DFT results

r2SCAN gives the Mo_Cu–Ti_Cu defect pair in Cu in Fm-3m (108-site supercell, 3.60 Å apart, on lattice sites 3.57 Å apart, sharing 4 host neighbours) a shortest Ti-Cu distance of 2.56 Å and a displacement of Ti off the lattice site of 0.01 Å.